Calculations on TaWSi (Pnma, #62) with r2SCAN meta-GGA yield a magnetization M of 0.00 μB per atom. With r2SCAN meta-GGA, we obtain for K₄Sn₃Se₈ (Ccce, #68) a magnetization M of 0.00 μB per atom. Calculations on Cu5O2(AsO4)2 (P-1) with HSE06 hybrid DFT yield a magnetization M of 0.00 μB per atom. Calculations on Sc₄NiCd (F-43m, #216) with r2SCAN meta-GGA (remark: the magnetic order is undecided) yield a magnetization M of 0.19 μB per atom. Calculations on HfSnO3 (R-3) with r2SCAN+rVV10 yield a magnetization M of 0.00 μB per atom. With r2SCAN+rVV10, we obtain for YAl (Cmcm, #63) (remark: the magnetic order is undecided) a magnetization M of 0.20 μB per atom. Calculations on Ag3InSb2 (Cmcm) with r2SCAN+rVV10 yield a magnetization M of 0.00 μB per atom. With HSE06 hybrid DFT, we obtain for RaCd15O16 (Im-3m) a magnetization M of 0.00 μB per atom. Calculations on β-Mn-type Mo₃Al₂C with DFT-LDA yield a magnetization M of 0.00 μB per atom. Calculations on GdWO₄Br (gadolinium bromotungstate) (P-1, #2) with r2SCAN+U (remark: the magnetic order is undecided) yield a magnetization M of 0.00 μB per atom. Calculations on ThTl₃ (Pm-3m, #221) with r2SCAN meta-GGA yield a magnetization M of 0.00 μB per atom. With HSE06+D3, we obtain for BiSb₃Te₆ (R3m, #160) a magnetization M of 0.00 μB per atom. Calculations on AlB2-type tantalum diboride (P6/mmm, #191) with DFT-LDA yield a magnetization M of 0.00 μB per atom. With r2SCAN+U, we obtain for CaNiO₃ (P6₃22, #182) a magnetization M of 0.00 μB per atom. Calculations on Ba₃CdGa (Cmcm, #63) with r2SCAN+rVV10 (remark: the magnetic order is undecided) yield a magnetization M of 0.04 μB per atom. Calculations on AgHg₂AlSe₄ (I-42m, #121) with r2SCAN+rVV10 yield a magnetization M of 0.00 μB per atom. With r2SCAN0, we obtain for RbBa₂₃Sr₈O₃₂ (P4/mmm, #123) (remark: the magnetic order is undecided) a magnetization M of 0.02 μB per atom. Calculations on TiTa₈W₂ (C2/m, #12) with r2SCAN meta-GGA (remark: the magnetic order is undecided) yield a magnetization M of 0.00 μB per atom. Calculations on TaNb (Cmmm, #65) with r2SCAN meta-GGA yield a magnetization M of 0.00 μB per atom. Calculations on La₃Pd₂Al₉ (Immm, #71) with r2SCAN meta-GGA yield a magnetization M of 0.00 μB per atom. With r2SCAN meta-GGA, we obtain for Ce₂Co₃Ge₅ (Ibam, #72) (remark: the magnetic order is undecided) a magnetization M of 0.00 μB per atom. Calculations on Sc₄SeS₃ (Cmmm, #65) with DFT-LDA yield a magnetization M of 0.00 μB per atom. With r2SCAN meta-GGA, we obtain for ZrSnTe (P4/nmm, #129) a magnetization M of 0.00 μB per atom. Calculations on Tb₂PbTe (I4₁/amd, #141) with r2SCANh (remark: 4f moments left out) yield a magnetization M of 0.00 μB per atom.